[PET-OMat-S (machine-learned potential)] orthorhombic In2GaBSb4 (space group #25), neutral gallium vacancy, 32-site supercell, all Δμ = 0 relative to the elemental phases: E_f = 1.32 eV
[r2SCAN+rVV10] monoclinic Ti4NbNi3Ge4 (space group #6), neutral nickel antisite on the titanium site (next to 5 Ge), 24-site supercell, all Δμ = 0 relative to the elemental phases: E_f = 1.79 eV
[HSE06] trigonal Mg3Cu2Zn2P4 (space group #164), neutral phosphorus vacancy (7-fold site), 33-site supercell, all Δμ = 0 relative to the elemental phases (remark: doubtful: it includes the strain energy of another functional's geometry): E_f = 2.45 eV
[SevenNet-l3i5 (machine-learned potential)] Ag15InSn4 (space group P4/mmm), neutral Sn vacancy (site 1 of 2), 40-atom cell, from the pure elements: E_f = 0.70 eV